DFT results

Crystal, Space group, System, Theory, Remark, Result, observed
Co₄CuAgAl₂, "Cmmm, #65", under biaxial strain of +4.5% in the (001) plane, HSE06, "doubtful: the run may have ended in a false, metastable or unconverged electronic or spin state", net spin moment 0.99 μB per atom, -
Sn₇Ge₆Pb₂Si, "Pm, #6", -, PBEsol, -, formation energy from the elements 0.12 eV/atom, -
FeB₂, "P6/mmm, #191", lattice fixed to that of MoB₂, r2SCAN, -, average DOS within approximately ±0.2 eV of the Fermi level 0.341 states/eV per atom; average vF 4.445 10⁵ m/s; DOS spin polarization near EF -59.13 %; maximum site-projected spin moment 3.224 μB, -
Rh₃Pd₃Zn₃InGa₂, "Cmm2, #35", -, PBEsol, -, average DOS within approximately ±0.4 eV of the Fermi level 0.345 states/eV per atom, -
IrSnTe4, C2/m, +4.5% uniaxial strain along [001], r2SCAN, -, wavenumber of the lowest-lying optical phonon at the Brillouin zone centre (negative if imaginary) 59.20 1/cm, -
SrSiTeO₆, "P-6c2, #188", -, r2SCAN+D3(BJ)-ATM, -, volume per atom 12.7 Å^3/atom, -
Ag₂AuTeSe₃Br, "Cm, #8", -, PBEsol, -, largest normal-mode wavenumber at the simulation cell's Brillouin-zone center 215.7 1/cm; Ag₃TeSe₃Br–Au₃TeSe₃Br mixing energy (R3m endmembers as reference) -9.562 meV per atom, -
CaInCl3, Cmcm, -, r2SCAN, -, average high-frequency dielectric constant 3.502; mean long-wavelength refractive index 1.871, -
RhAl₃, "Cmcm, #63", -, PBEsol, -, average DOS within approximately ±0.2 eV of the Fermi level 0.369 states/eV per atom; Hill-averaged shear modulus GH 62.12 GPa; Young's modulus (Voigt–Reuss–Hill average) 162.1 GPa; Poisson's ratio from the Hill-averaged bulk and shear moduli 0.305; isotropic aggregate VP 6.467 km/s; polycrystalline shear wave velocity 3.428 km/s, -
Ti₃Ru₃BP₂, "P-62m, #189", -, PET-OMat-S (machine-learned potential), without LO-TO splitting, ω_max(Γ) 511 1/cm, -
GaAl₃As₄, "P-43m, #215", under biaxial strain of -1.5% in the (001) plane, HSE06, -, calculated Eg^dir 2.004 eV, "unstrained Ga0.25Al0.75As (alloy, F-43m): smallest direct gap 2.42 eV (300 K, Schottky barrier photoresponse)"
LuInP2O8, I-4m2, -, vdW-DF, doubtful, direction-averaged hole mass mh (harmonic mean) 2.867 m_0, -